Simulation summary

According to r²SCAN+D4, ZrNbS₆ in Pm has a holes' least distance to the next band, among the states near their edge of 0.99 eV, a hole mass in the lightest direction of 4.30 mₑ, a hole mass in the heaviest direction of 30.32 mₑ, a holes' distance to the next band at their edge of 1.42 eV, a ratio of the heaviest to the lightest electron mass within the layers of 9.7 and an electron mass in the lightest direction within the layers of 0.33 mₑ.